At the r²SCAN level, Sn-for-Si substitution at the (113) twin boundary of C54-TiSi₂ (coverage of 2.79 solute atoms per nm², with c the longest axis and a the shortest) shows a minimum Sn-Si internuclear distance of 2.72 Å, a minimum Sn-Ti internuclear distance of 2.80 Å, a net Bader charge of the Sn solute atom of -0.10 e and an expansion normal to the boundary relative to the clean boundary of 0.12 Å.

At the r²SCAN level, the vacancy-Mg pair (V_Si–Mg_Si) in 4H-carborundum (on two quasi-cubic Si lattice sites, total spin moment 0 μB in the 0 charge state and 1 μB in the -1 charge state, a metastable rather than ground state in the 0 charge state) (remark: the same atoms are lower as another defect; may be a broken-symmetry spin state; such values missed their lab check) shows a lattice relaxation energy in charge state 0, starting from the relaxed structure of charge state -1 of 0.19 eV, a Huang–Rhys factor on the q = 0 potential energy surface, starting from the q = -1 structure of 2.9, a 1D effective phonon energy ħΩ, charge 0, 0/-1 CCD of 45 meV, a lattice relaxation energy in charge state -1, starting from the relaxed structure of charge state 0 of 0.27 eV, a Huang–Rhys factor on the q = -1 potential energy surface, starting from the q = 0 structure of 4.1 and a 1D effective phonon energy ħΩ, charge -1, 0/-1 CCD of 56 meV.

At the r²SCAN+rVV10 level, the etch step *SbH + HCl(g) → Cl (on 1 Ga) + *SbH-H (HCl splitting its H-Cl bond; once the site has reacted with 1 HCl) on bare GaSb(110) slab (simulation box with 1.58 nm² in-plane area) shows a zero-point energy term ΔZPE in the reaction barrier from the adsorbed state of -0.09 eV, a vibrational zero-point correction to the saddle-point energy relative to the infinitely separated reactants of -0.06 eV, a ZPE(adsorbed reactant state) − ZPE(separated reactants) of 0.03 eV and a zero-point vibrational energy (ZPVE) contribution to the reaction energy from isolated reactants to product of 0.01 eV.

At the PBEsol on r²SCAN geometries level, Zn on Ni's site in Ni2Al3 in P-3m1 (remark: not checked against measurements) shows a dissolution energy of Zn with elemental bulk Zn and Ni as reference states of 1.39 eV.

At the HISS level, N_O + H near the interface of amorphous Al₂O₃ on amorphous InGa₃Zn₂O₈ (z = 0.2 Å into amorphous InGa₃Zn₂O₈, with z = 0 at interface 1) (remark: one site in one model; a nearby site is lower; a lower state of another sort isn't counted; includes a wider rearrangement of the stack; an unsure charge correction; the passivant doesn't stay bonded at the defect; not checked against measurements) shows a binding energy of H relative to a free H atom (positive if bound), charge state +5 before and after binding of 4.41 eV.

According to DD-PBE0 on HSE06 geometries, the H-Sr pair (Hᵢ–Sr_Hf) in monoclinic hafnium(IV) oxide in P2₁/c (defect charge 0, electron spin 1/2, point symmetry ~C1) (remark: this charge is never the stable one) has a total spin population on the H atoms of 0.00 electrons, a total spin population on the Hf atoms of -0.03 electrons, a total spin population on the O atoms of 1.01 electrons and a total spin population on the Sr atoms of 0.02 electrons.

At the PBE0-D3(BJ)/SMD//B3LYP-D4 level, the aqueous cleavage of the Si-O bond of SiF3-OSiH3 (a cluster model of SiO2) by HF2⁻ (2 further explicit waters, etchant at 1 mol/L, associative path) (remark: this method missed its lab check; no saddle was found, so a constrained structure stands in for it) shows a ΔG of TS1 for Si-F bond formation at 25 °C with respect to the separate reactants of 30.4 kJ mol⁻¹.

At the rev-vdW-DF2 level, the band of the Si-Cl stretch of Cl bonded to Si (one mode per cell) at the reacting site after the step SiMe3Cl → SiMe3* + Cl* on bare buckled-dimer Si(100)-p(2×2) surface (computational cell 1.2 nm² in area) (remark: not checked against measurements; the product may have lower forms) shows an IR intensity per cell with the field normal to the surface of 12 km/mol.